Computed values

Formula	Symmetry	System	Theory	Result
PdLiRbF6	P312	neutral vacancy on the fluorine sublattice (V(F)), 27-atom cell, from the pure elements	DFT (r2SCAN)	formation energy 2.76 eV
Ir8Ta	I4/mmm	-	DFT (r2SCAN)	a-axis length 8.235 Å; length of lattice vector c 3.877 Å; density 21.71 g/cm3; mean distance to the closest neighbouring atom 2.727 Å; shortest interatomic distance 2.712 Å